Calculated properties

tetragonal ruthenium tungsten oxide RuWO$_{5}$ in P4/nmm, tetragonal / vdW-DF-C09 (remark: doubtful: it includes the strain energy of another functional's geometry) / relative energy vs. I4mm ordering: -26.04 meV atom⁻¹
KLi2AuO2 in Imm2 / vdW-DF-C09 / relative energy vs. I4mm ordering: 284.4 meV atom⁻¹
orthorhombic Ca$_{4}$PSbO in Amm2, orthorhombic, Amm2-type order, 67% pairs of dissimilar atoms / DFT-r2SCAN (remark: doubtful: it includes the strain energy of another functional's geometry) / relative energy vs. I4mm ordering: 12.58 meV atom⁻¹
orthorhombic yttrium scandium indium nitride YSc$_{2}$In$_{2}$N$_{5}$ in Cmcm, orthorhombic / r2SCAN+rVV10 (remark: doubtful: it includes the strain energy of another functional's geometry) / relative energy vs. I4mm ordering: 3.044 meV atom⁻¹
orthorhombic PdAuCu$_{2}$Sn$_{2}$ intermetallic in Cmmm, orthorhombic / DFT-PBE / relative energy vs. I4mm ordering: 2.467 meV atom⁻¹
tetragonal barium strontium titanium oxide BaSrTi$_{2}$O$_{6}$ in P4/mmm, tetragonal, P4/mmm-type order, 67% pairs of dissimilar atoms / PET-OMat-S (machine-learned potential) (remark: doubtful: the cells may differ in a second way, such as a distortion that only some of them made, so their differences needn't come from the stated change) / relative energy vs. I4mm ordering: 2.376 meV atom⁻¹
tetragonal strontium lead titanium oxide SrPbTi$_{2}$O$_{6}$ in P4mm, tetragonal, P4mm-type order, 33% pairs of dissimilar atoms / DFT-HSE06 (remark: doubtful: it includes the strain energy of another functional's geometry) / relative energy vs. I4mm ordering: 5.112 meV atom⁻¹
orthorhombic yttrium scandium indium nitride YScInN$_{3}$ in Cmcm, orthorhombic / RPBE (remark: doubtful: it includes the strain energy of another functional's geometry) / relative energy vs. I4mm ordering: 7.056 meV atom⁻¹
tetragonal lead zirconium titanium oxide Pb$_{2}$ZrTiO$_{6}$ in P4mm, tetragonal, P4mm-type order, 67% pairs of dissimilar atoms / PBEsol+U (remark: doubtful: it includes the strain energy of another functional's geometry) / relative energy vs. I4mm ordering: -13.28 meV atom⁻¹
orthorhombic lanthanum bismuth antimonide La$_{4}$BiSb in Cmmm, orthorhombic / r2SCAN+SOC (remark: doubtful: it includes the strain energy of another functional's geometry) / relative energy vs. I4mm ordering: -4.762 meV atom⁻¹
tetragonal lead hafnium tin oxide Pb$_{2}$HfSnO$_{6}$ in P4mm, tetragonal, P4mm-type order, 67% pairs of dissimilar atoms / DFT-PBEsol / relative energy vs. I4mm ordering: 6.525 meV atom⁻¹
orthorhombic strontium yttrium cobalt oxide SrYCoO$_{4}$ in Cmcm, orthorhombic, Amm2-type order, 78% pairs of dissimilar atoms / vdW-DF-cx (remark: doubtful: it includes the strain energy of another functional's geometry) / relative energy vs. I4mm ordering: 46.20 meV atom⁻¹